First-principles data

Al3 Ga1 N3 Sb1 (Amm2) by DFT-PBEsol => formation energy -0.48 eV per atom
Na2TiWN4 (I-4) by DFT-PBEsol (remark: doubtful) => mean electron effective mass 0.85 electron masses
Ag3 Sn1 (Pm-3m) by WC => density of states within about 0.4 eV of the Fermi level 0.334 states/eV per atom
ScBrI2 (C2/m), at 6 GPa by HSE06+D3 => longest distance from Sc to its first shell of neighbours 2.800 Å, change in volume -19.93 %
Lu1 Si1 (Cmcm) by DFT-PBEsol => formation energy -0.87 eV per atom
CuLuSe2 (P3m1) by OFR2 => calculated smallest direct gap 0.669 eV
As2 B3 Ga5 N6 (P3m1) by DFT-HSE06 => calculated band gap 0.00 eV
Cd5 Pb1 S4 Te2 (P1) by DFT (LDA) (remark: doubtful: it includes the strain energy of another functional's geometry) => energy of mixing from PbCd5S6 and PbCd5Te6 in the R3 structure 0.707 meV/atom
Hf1 N2 Zr2 (Immm) by DFT-HSE06 => calculated band gap 0.00 eV
Ni1 Ta2 W1 (P4/mmm) by DFT-PBEsol => formation energy -0.10 eV per atom
Ta8Cd (I4/mmm) by DFT-r2SCAN => volume 18.2 Å³ per atom
ordered Sn0.8Ge0.2S (I4) by DFT (LDA) (remark: doubtful: it includes the strain energy of another functional's geometry) => formation energy -0.47 eV per atom
B2 Mo2 Pt1 (Immm) by optPBE-vdW (remark: doubtful: it includes the strain energy of another functional's geometry) => formation energy -0.31 eV per atom
ordered Li2Te0.5Se0.5S2 (C2/m) by DFT-PBEsol => transverse speed of sound in a polycrystal 2.192 km/s, elastic Debye temperature 276.6 K
Cu1 Ga1 Zr1 (P-6m2) by SevenNet-0 (machine-learned potential) (remark: doubtful: it relaxed to a cell whose proportions differ from the given one's by over 8%) => volume 16.7 Å³ per atom
HfTaPt4 (Cmmm) by LAK => density of states within about 0.4 eV of the Fermi level 0.322 states/eV per atom